rev-vdW-DF2 run on Nb2SSe2Te (space group P3m1), P3m1 order with 19% unlike pairs finished: atomic volume = 22.5 A^3/atom
MACE-MPA-0 (machine-learned potential) run on Co₅HgO₆ (space group P3m1, no. 156), external pressure of 8 GPa finished: atomic volume = 12.5 A^3/atom
GGA-PBE run on Ca₂O₆ScTa (space group Pmm2, no. 25) finished: atomic volume = 13.5 A^3/atom
GGA-PBE run on ordered HgSe₀.₅Te₀.₅ (space group P4̄m2, no. 115), in the Cd₂SeTe lattice (remark: without LO-TO splitting) finished: highest phonon wavenumber at q = 0 (without LO–TO splitting) = 142 cm^-1
DFT-LDA run on BiO₆Sn₂Ta (space group Amm2, no. 38) finished: calculated VBM–CBM gap = 2.28 eV
GGA-PBE run on S₄SnV, 2D slab, biaxial strain ε_∥ = +0.75% finished: density of states N(E) averaged over approximately E_F ± 0.2 eV = 0.398 states/eV per atom, near-E_F spin polarization = 64.88 %, maximum spin magnetic moment on a single atom = 0.742 μ_B, total energy per atom referenced to zero strain = 1.057 meV atom⁻¹, mean in-plane 2D stress (positive = tensile) = 0.627 N/m
MS2 run on magnesium germanium nitride (space group P3m1, no. 156) finished: lowest zone-center optical phonon frequency (negative if imaginary) = 156.6 cm^-1
PBE+D3(BJ) run on Se₈TaTiZr₂ (space group C2/m, no. 12), under biaxial strain of -0.75% in the (100) plane finished: unit-cell edge length a = 24.91 Å, lattice parameter b = 3.570 Å, c = 6.185 Å, D_calc = 6.501 g cm⁻³, average nearest-neighbor distance = 2.620 Å, shortest bond length from Se to its first coordination sphere = 2.575 Å
GGA-PBE run on HgMnS₂ (space group Cm, no. 8) finished: maximum spin magnetic moment on a single atom = 4.163 μ_B
GGA-PBEsol run on lead scandium tantalate (space group Amm2, no. 38) finished: atomic volume = 13.6 A^3/atom
DFT-LDA run on WZ indium arsenide, under biaxial strain of -0.5% in the (112̄0) plane finished: total energy per atom referenced to zero strain = 0.450 meV atom⁻¹, half-trace of the in-plane stress tensor (compression negative) = -0.535 GPa
GGA-PBE run on ordered Ta₀.₅Nb₀.₅P (space group P6̄, no. 174) finished: atomic volume = 18.1 A^3/atom
GGA-PBE run on CrNiP (space group P6̄2m, no. 189) finished: density of states N(E) averaged over approximately E_F ± 0.2 eV = 0.806 states/eV per atom, near-E_F spin polarization = 24.25 %, maximum spin magnetic moment on a single atom = 1.136 μ_B
GGA-PBE run on Ta2PbSiGe4 (space group P-42m), -2% biaxial strain in the (001) plane finished: strain perpendicular to the (001) plane = 2.657 %
MACE-MPA-0 (machine-learned potential) run on K2Si2O5 (space group I41/a) finished: lowest zone-center optical phonon frequency (negative if imaginary) = -46.84 cm^-1
PBE+D3(BJ) run on Bi2Se3, sheet finished: electron affinity (EA) = 4.99 eV